Calculated properties

Calculations on Se_C in diamond (carbon) (charge state +1, 1 unpaired electron, free-carrier scattering neglected, defect concentration 1 × 10²⁰ cm⁻³) with HSE06 (partly with r2SCAN force constants) + T-matrix and Boltzmann transport (remark: the same calculation in r2SCAN missed its lab check on dopants that give free carriers; leaves out scattering by the defect's spin or reorientation; from a small supercell, whose images affect the defect strongly) yield a mean defect scattering rate of 4 THz phonons of 9.2 ns⁻¹, a mean defect scattering rate of 6 THz phonons of 440 ns⁻¹, a mean defect scattering rate of 8 THz phonons of 440 ns⁻¹, a mean defect scattering rate of 12 THz phonons of 250 ns⁻¹, a mean defect scattering rate of 16 THz phonons of 170 ns⁻¹ and a mean defect scattering rate of 24 THz phonons of 130 ns⁻¹.
With DD-PBE0 on HSE06 geometries, we obtain for the Al_Si-Mg_Si associate in beta-trisilicon tetranitride (P6_3/m) (charge 0, spin 1/2, about C1 symmetry, nucleus: N with 2 Si at 1.63 to 1.66 Å and 1 Mg at 1.92 Å, 3.07 Å from the atom with the most spin) an isotropic hyperfine parameter A_iso of ¹⁴N of 2.62 MHz, a ¹⁴N anisotropic hyperfine constant b (A∥ = a + 2b) of 1.68 MHz, a quadrupolar coupling constant CQ for nitrogen-14 of 1.38 MHz and a N↑ − N↓ in the atom's Voronoi cell of 0.030 electrons.
With rev-vdW-DF2, we obtain for Al(CH3)3* dissociation into Al(CH3)2* and CH3* on Mo(321) with 3.0 preadsorbed (CH3)3CN per nm² (simulation cell of 1.67 nm² in the surface plane) (remark: this method missed its lab check on clean surfaces' barriers; the layer has a lower arrangement that the search missed; the layer rearranges into a higher form than its reference, and a lower one may exist; the search may have missed a lower arrangement of the layer) an ETS relative to the gas-phase reactant of -0.95 eV.
Calculations on amorphous indium lanthanum oxide (In:La = 5:1 in atomic ratio) with interstitial hydrogen (averaged over sites) with DD-PBE0 (remark: a learned potential made the glass; leaves out levels buried in the valence band, so may be too shallow) yield an occupied KS level of H measured from the conduction-band minimum, q = -1 of -2.64 eV.
With HSE06-D3//r2SCAN+rVV10, we obtain for O3 on clean Ge(111)-(2×2) with adatoms and rest atoms (coverage 0.60 per nm², reacted: split into O2 (on Ge) and O (on Ge), 1 O-O bond opened) (remark: the same calculation in r2SCAN+rVV10 missed its lab check; other products may be lower) an adsorption energy with surface reaction, referenced to the gas-phase molecule (exothermic negative) of -6.50 eV.
With LAK with a full core hole on r2SCAN geometries, we obtain for an O atom (neighbours In at 2.06 Å (which has 5 O), Ga at 2.06 Å (5 O), Ga at 2.07 Å (5 O), In at 2.23 Å (6 O)) in amorphous indium gallium oxide with an atomic In:Ga ratio of 1:2 (defect-free, melt-quenched sample 5, broadened by 1 eV, energy scale aligned to the experimental peak of ZnO) (remark: not checked against measurements; a learned potential made the glass) a σ_peak (O K-edge absorption, 1st of 3 peaks) of 1.13 Mb, a maximum cross-section σ_max of O K-edge absorption peak 2 of 3 of 0.60 Mb and a maximum cross-section of the 3rd of 3 peaks in the O K-edge absorption spectrum of 0.65 Mb.
Calculations on the Be_Ga-Vac_As associate in gallium monoarsenide (GaAs) (energetically preferred configuration in each charge state) with r²SCAN yield a relaxation volume of the defect with charge 0 of -18.8 Å³, a minimum dE_f/dε over defect orientations for biaxial tensile strain in the (001) plane, charge state 0 of 70 meV/%, a maximum dE_f/dε over defect orientations for biaxial tensile strain in the (001) plane, charge state 0 of 152 meV/%, a strain derivative of the defect formation energy for uniaxial stress along [110] (tensile strain positive), charge state 0, minimum over defect orientations of 12 meV/% and a maximum ∂E_form/∂ε over orientations, uniaxial tension along [110] with lateral relaxation, charge state 0 of 137 meV/%.
With r2SCAN ΔSCF on HSE06 geometries, we obtain for a Hf atom (bonded to 1 H at 1.95 Å and 7 O at 2.02 to 2.35 Å; bonded to the added H; 1.0 Å into the orthorhombic HfO2 from the interface) at interstitial H (charge -1; 1.1 Å into the orthorhombic HfO2 from the interface) in a stack of interface model of orthorhombic HfO2(100) on a-SiO2 (remark: atoms' shifts narrowly missed their lab check; one small model of the interface; the frozen core made Hf's shifts 21% too large in test molecules) a Hf 4f binding energy shift with respect to the same atom without the defect of -0.67 eV.
Calculations on the gas-to-solid reaction forming one MoSi2(s) from Mo(C6H6)2(g) and 4 SiH2I2(g), with 2 C6H6(g), 2 SiI4(g) and 4 H2(g) as by-products with CCSD(T) with measured sublimation enthalpies and rev-vdW-DF2's formation energy of the solid yield a 298 K reaction enthalpy of -3.57 eV.
Calculations on an O vacancy with added F near the interface of nitrided SiO2 on the polar faces of 4H-SiC (0.9 Å into nitrided a-SiO2 from interface 1 (Si-face 4H-SiC(0001)/SiO2)) with HISS (remark: one site in one model; the same calculation in HSE06 missed its lab check) yield a trap energy ET − EV for the +1/0 transition, with EV of 4H-SiC of 2.67 eV and a trap energy ET − EV for the 0/-1 transition, with EV of 4H-SiC of 3.32 eV.
Calculations on Mn_Al in α-aluminum(III) oxide (charge 0, spin 2, about C1 symmetry, nucleus: Al with 6 O at 1.85 to 1.97 Å, 2.81 Å from the atom with the most spin) with PBEsol on HSE06 geometries yield a N↑ − N↓ in the atom's Voronoi cell of 0.003 electrons.
With ωB97X-D3(BJ), we obtain for the transition state of the gas-phase ligand exchange SiHCl3 + Si(CH3)3(N(CH3)2) → SiHCl2N(CH3)2 + SiCl(CH3)3 (on the singlet potential energy surface) an interatomic distance R(Si-Cl) of the incipient bond of 2.40 Å and a Mayer bond order (MBO) of the Si–Cl bond being formed of 0.57.
Calculations on an ordered monolayer of the carboxylic acid C9H18O2 (R-COOH → RCOO* + ½ H2, R = octyl) on clean Al(111) (1-molecule cell, 3.63 molecules/nm²) with rev-vdW-DF2 (remark: not checked against measurements) yield a work function of the surface without the monolayer of 4.25 eV.
With LAK on r2SCAN geometries, we obtain for a Ga atom (bonded to 4 O at 1.84 to 1.87 Å) in amorphous In-Ga-Zn-O (In:Ga:Zn = 4:1:1) (undefected host, quenched structure no. 7) (remark: such values missed their lab check; a learned potential made the glass) a C_Q(⁷¹Ga) of -17.8 MHz.
Calculations on Cl on Se's site beside a vacancy of Se across the layer in free-standing monolayer 2H-MoSe2 with r2SCAN+rVV10 (remark: such values missed their lab check) yield a charge-state transition level (+/0) referenced to the VBM of 0.46 eV, a charge-state transition level (+/0) under the CBM of 1.11 eV, an absolute (+1/0) transition level (vacuum level = 0) of -5.12 eV, a charge-state transition level (0/-) referenced to the VBM of 1.42 eV, a charge-state transition level (0/-) under the CBM of 0.15 eV and an absolute (0/-1) transition level (vacuum level = 0) of -4.16 eV.
Calculations on an O atom (bonded to 3 Pt of the surface) of reacted O3 (split into O2 (on Pt) and O (on Pt)) on clean Pt(111) (surface coverage 0.94 nm⁻²) with RPBE ΔSCF on r2SCAN+rVV10 geometries (remark: not checked against measurements; other products may be lower) yield an O 1s XPS BE shift (ref. O bonded to O in O3 gas, adsorbate-free surface WF added) of -6.01 eV.
With r2SCAN ΔSCF on r2SCAN+rVV10 geometries, we obtain for a Ti atom (in Cl2Ti; bonded to 2 Cl, and to 4 O of the surface) of the adsorbed product of the step TiCl3* → TiCl2* + Cl* (earlier: TiCl4 dissociates at its bond to Cl) on clean (10-10) surface of wurtzite ZnO (surface coverage 0.75 nm⁻²) (remark: not checked against measurements; the product may have lower forms; less sure for a transition metal in a compound) a Ti 2p3/2 initial-state shift vs. Ti bound to 4 Cl in TiCl4(g) of -0.59 eV.
With HSE, we obtain for near-interface V_Ga, fully strained (pseudomorphic) Al0.25Ga0.75N on GaN(0001) (Al0.25Ga0.75N side of interface 2, which is the N-polar (000-1) face of GaN, 1.0 Å in, 4 N nearest neighbours) (remark: one site in one model; a broken-symmetry spin state; this method missed its lab check) an effective correlation energy U for defect charge q = 0 of 0.69 eV.
With r²SCAN, we obtain for an O atom (bonded to 2 In and 1 Zn; 3.52 Å from the defect) at an O vacancy (charge +2; the missing O was bonded to 3 In and 1 Zn; nearest metals Zn at 1.3 Å, In at 2.3 Å, In at 2.4 Å, In at 2.9 Å and Zn at 3.2 Å) in amorphous indium zinc oxide with an atomic In:Zn ratio of 5:1 (remark: such values missed their lab check; a learned potential made the glass; includes a lasting rearrangement of the glass) a C_Q(¹⁷O) of -4.29 MHz and a ηQ of 0.74.
With LDA on PBEsol geometries, we obtain for random substitution of rhodium by molybdenum in elemental rhodium (Rh) (Fm-3m) (N_defects/N_sites = 5.8/100) a g(EF), electronic density of states per atom at the Fermi level of 1.1 states/(eV atom).
Calculations on an H atom (neighbours Ga at 1.61 Å (which has 3 O), Zn at 1.78 Å (4 O); nearest O at 2.60 and 2.65 Å) at an O vacancy holding one H (charge +1; as H on metal; the missing O was bonded to 1 Ga and 3 Zn; nearest metals Zn at 1.9 Å, Ga at 2.0 Å, Zn at 2.0 Å, Zn at 2.4 Å and Zn at 3.1 Å) in amorphous gallium zinc oxide with an atomic Ga:Zn ratio of 1:5 with HSE06 on r2SCAN geometries (remark: such values missed their lab check, which had only other elements; a learned potential made the glass) yield a C_Q(²H) of 0.072 MHz and a ηQ of 0.34.
With RPBE//rev-vdW-DF2, we obtain for the bond scission step CoH(PF3)4* → Co(PF3)4* + H* on the Co/Si-terminated (100) facet of CoSi at an initial coverage of 5.1 P* per nm² (simulation cell of 1.56 nm² in the surface plane) (remark: this method puts whole depositions too far uphill; the surface itself rearranges) a reaction energy at infinite separation of the adsorbed species of 0.95 eV.
With DD-PBE0 on HSE06 geometries, we obtain for C on N's site next to a vacancy of B in BN (F-43m) (charge 0, spin 1, about C3v symmetry, nucleus: N with 3 B at 1.53 Å, with the most spin, mean of 3 alike) an isotropic hyperfine parameter A_iso of ¹⁴N of 24.6 MHz, a ¹⁴N anisotropic hyperfine constant b (A∥ = a + 2b) of 15.0 MHz, a quadrupolar coupling constant CQ for nitrogen-14 of 2.18 MHz and a N↑ − N↓ in the atom's Voronoi cell of 0.560 electrons.
With r2SCAN molecular dynamics, we obtain for a primary knock-on arsenic atom in ordered In0.5Ga0.5As (CuAu-ordered zinc-blende lattice, recoiling atom coordinated by 2 Ga and 2 In, 144-atom supercell at 0 K, launched along [1 -0.47 -0.69] (56° from the nearest bonded neighbour), 1.2 Å impact parameter on the In atom 4.8 Å ahead, one trajectory, recoil energy 13.1 eV) an E_kin of the PKA at 6.9 fs of 12.49 eV, an E_kin of the PKA at 8.88 fs of 12.17 eV, an E_kin of the PKA at 12.93 fs of 11.45 eV, an E_kin of the PKA at 19.25 fs of 10.44 eV, an E_kin of the PKA at 28.09 fs of 9.53 eV and an E_kin of the PKA at 39.73 fs of 8.19 eV.